Computed values

| Crystal | Symmetry | Method | Magnetic moment [Bohr magnetons per atom] |
|---|---|---|---|
| vanadium(IV) oxide | Pca2_1 | PBE+U | 0.33 |